amorphous SiO2 capped with amorphous HfO2, O atom (bonded to 1 H at 0.96 Å and 3 Hf at 2.21 to 2.62 Å; bonded to the added H; 1.7 Å into the amorphous HfO2 from the interface) at an O vacancy with added H (charge +3; 0.9 Å into the amorphous HfO2 from the interface) in a stack by HSE06 ΔSCF (remark: atoms' shifts narrowly missed their lab check; one small model of the interface; includes a wider rearrangement of the stack; atoms move off their sites; the passivant doesn't stay bonded at the defect) -> core-level O 1s binding-energy shift (relative to the mean line inside the amorphous HfO2 without the defect) 2.10 eV
cubic TiSrO3, yttrium substituting for titanium by r2SCAN with HSE06 band edges (remark: less sure for a partly filled d or f shell; the host's gap is unsure; the carriers probably lie mostly on the host's atoms; this method missed its lab check) -> transition level above valence band (+1/-1) 0.51 eV, transition level below conduction band (+1/-1) 2.83 eV
rutile TiO2 (P42/mnm), Mn on Ti's site, charge -1, spin 2, about D2h symmetry, nucleus: O with 3 Ti at 1.95 Å, 4.55 Å from the atom with the most spin, mean of 2 alike by HSE06 -> isotropic ¹⁷O hyperfine coupling a -0.20 MHz, axial ¹⁷O hyperfine coupling b (A∥ = a + 2b) -0.19 MHz, quadrupole coupling eQVzz/h of ¹⁷O 1.50 MHz, field-gradient asymmetry η 0.51, net spin on the atom (in its Voronoi cell) 0.002 electrons
bare rutile SnO2(110), N atom (in C9H17HfN2; bonded to 2 C and Hf; N-C 1.41 to 1.44 Å, N-Hf 2.12 Å) of reacted HfCp(NMe2)3 (split into C9H17HfN2 (on O) and C2H6N (on Sn)), coverage 0.78 per nm² by r2SCAN on r2SCAN+rVV10 geometries (remark: other products may be lower) -> Bader charge of N (ground state) -1.29 e, Bader charge of N (with the core hole, counting its charge) -1.21 e, adsorbate's gain of Bader electrons with the core hole (which overstates the charge transfer) 0.28
a-InGaZnO4 (cooling rate 270 K/ps), O atom (bonded to 1 In and 3 Zn; 3.21 Å from the defect) at an O vacancy with one H 4.0 Å away (charge -1; as H on metal; the missing O was bonded to 2 In and 1 Ga; the metals nearest to the vacant site are Zn at 1.7 Å, In at 2.0 Å, In at 2.5 Å, Zn at 3.0 Å and Ga at 3.5 Å) by r2SCAN (remark: not checked against measurements; a learned potential made the glass; it may ionize in a larger cell; metals trap two of the electrons, and in HSE06 such forms are almost never as stable as charge +1; without the cell's charged background, about 0.2 eV higher per unit of positive charge; with the core hole its sign may differ) -> initial-state O 1s binding-energy shift (relative to its element's mean in the defect-free film) -0.32 eV, initial-state O 1s binding-energy shift (relative to the same atom without the defect) -0.27 eV
monoclinic ZrO2 (P2_1/c, No. 14), complex formed by the hydrogen interstitial and aluminum substituting for zirconium, charge -1, spin 1/2, about C1 symmetry, nucleus: Zr with 7 O at 2.05 to 2.30 Å, 5.79 Å from the atom with the most spin by HSE06 (remark: hardly checked against measurements for such a metal; this charge is never the stable one; much of the isotropic part may be the PAW potential's error; the isotropic part is numerically unsure by about 3 MHz; the orbital term is left out, and may be large; the isotropic part lacks core polarization) -> principal ⁹¹Zr hyperfine value (smallest in size) -5.28 MHz, principal ⁹¹Zr hyperfine value (middle in size) -6.27 MHz, principal ⁹¹Zr hyperfine value (largest in size) -6.63 MHz
GaAs, tellurium–vacancy pair moving on the arsenic sublattice, path: the lowest for long-range travel, charge -2 by PBEsol (remark: a rival form or path lies close; the same calculation in r2SCAN missed its lab check) -> lowest principal value of the saddle's elastic dipole less the ground state's orientation average (positive if it expands the crystal) -17.6 eV, middle principal value of the saddle's elastic dipole less the ground state's orientation average (positive if it expands the crystal) 0.2 eV, highest principal value of the saddle's elastic dipole less the ground state's orientation average (positive if it expands the crystal) 6.1 eV
wurtzite GaN (P63mc), B on Ga's site next to Cd on Ga's site, charge -1, C1 symmetry, local vibrational mode: the highest of 7, mainly a stretch of N-B by HSE06 at r2SCAN's lattice -> harmonic wavenumber 851 cm-1
cleavage of CH3CHC* into CH2CHC* and H* on Al/Cu-terminated η2-CuAl(001) (setting with b shortest and a longest) by r2SCAN+rVV10//rev-vdW-DF2 (remark: not checked against measurements) -> reaction energy (each species adsorbed separately) 0.22 eV
the gas-phase protolysis TaF5 + PH3 → Ta(PH2)F4 + HF by PBE0-D3(BJ)//ωB97X-D3(BJ) (remark: the same calculation in ωB97M-V missed its lab check on activation energies; the saddle lies below the separated products) -> activation enthalpy at 298 K (from separated reactants, singlet path) 103.0 kJ/mol
Ni3Al (Pm-3m), L12 structure, in tension along [100], other stresses relaxed by PBEsol (remark: past the first instability in PBEsol) -> distance between the Ni-Ni neighbours that the load stretches most (at 27.5% tensile strain) 2.794 Å, distance between the Ni-Ni neighbours that the load stretches most (at 30% tensile strain) 2.828 Å, distance between the Ni-Ni neighbours that the load stretches most (at 32.5% tensile strain) 2.861 Å, distance between the Ni-Ni neighbours that the load stretches most (at 35% tensile strain) 2.896 Å, distance between the Ni-Ni neighbours that the load stretches most (at 37.5% tensile strain) 2.930 Å, distance between the Ni-Ni neighbours that the load stretches most (at 40% tensile strain) 2.965 Å
sinoite (Si2N2O), cobalt substituting for silicon, charge -1, spin 2, about C1 symmetry, nucleus: N with 2 Si at 1.68 Å and 1 Co at 1.88 Å, 1.88 Å from the atom with the most spin by r2SCAN on HSE06 geometries -> quadrupole coupling eQVzz/h of ¹⁴N -0.67 MHz, net spin on the atom (in its Voronoi cell) 0.229 electrons
polar orthorhombic (Pca21) Hf0.5Zr0.5O2 with Ca on 6.25% of the cation sites and compensating vacancies on 3.12% of the O sites, film constrained in plane to the (111) net of the polar phase, biaxially strained by -2%, own lowest-energy orientation, alloy modeled by one Hf15Zr15Ca2O62 SQS by r2SCAN+rVV10 (remark: not checked against measurements) -> shortest edge of the pseudocubic cell 5.012 Å, middle edge of the pseudocubic cell 5.078 Å, longest edge of the pseudocubic cell 5.211 Å
HfO2, Hf primary knock-on atom (PKA), baddeleyite-type P2_1/c (a < b < c, β = 99°), 7-fold coordinated by O, 192 atoms, T = 0 K, PKA direction [-0.6 -0.44 1], 25° from the direction toward a bonded neighbour, passing 0.9 Å from the O atom 2.0 Å ahead, one run at E_PKA = 17.2 eV by HSE06 on r2SCAN geometries (remark: not checked against measurements) -> energy stored in the relaxed damage 2.85 eV
diamond-cubic Ge (Fd-3m), vacancy of Ge next to interstitial H, at the measured lattice, charge 0, spin 1/2, about Cs symmetry, nucleus: Ge with 4 Ge at 2.45 to 2.47 Å, 4.17 Å from the atom with the most spin, mean of 2 alike by r2SCAN on HSE06 geometries (remark: probably depends on the cell's size; sensitive to the k-mesh; rough, as it's sensitive to the k-mesh; the isotropic part lacks core polarization) -> isotropic ⁷³Ge hyperfine coupling a -7.48 MHz, axial ⁷³Ge hyperfine coupling b (A∥ = a + 2b) -2.47 MHz
ZB ZnS(110) at a coverage of 1 H2S per top-layer Zn (2/3 as H2S*, 1/3 as SH* + H*), band of the bend of SH bonded to Hf and Zn (the 4th highest in wavenumber of 4 such; one mode per cell) at the reacting site after the step S-H* + HfCl4 → S-HfCl3* + HCl, simulation cell of 1.2 nm² by rev-vdW-DF2 (remark: not checked against measurements; the product may have lower forms; less sure, as it couples to atoms that were held) -> infrared intensity (per cell, field normal to the surface) 0.4 km/mol